Formula; System; Theory; Remark; N_contacts/A for Ba(film)–Ag(electrode) [per nm²]; Minimum d(Ba–Ag) across the interface (film Ba, electrode Ag) [Å]; avg. contact length, film Ba to electrode Ag [Å]
short-circuited Ag/BaTiO3/Ag heterostructure (tetragonal P4mm film, all layers (001)-oriented); 17 cation planes thick, ending in BaO, fcc Ag strained to fit the film, abrupt single-domain model, at the interface that the polarization points toward; r2SCAN+rVV10; not checked against measurements; 31.8; 3.33; 4.05